DFT results

thortveitite-type Mg₂As₂O₇(110) surface in C2/m, slab thickness = 5.2 Å by HSE06@PBE -> ionisation energy 9.06 eV